Calculated properties

* Hf8N5 in P-4m2, #115, +2.4% uniaxial strain parallel to [001]: rSCAN electronic density of states near the Fermi level (within about 0.4 eV) 0.414 states/eV per atom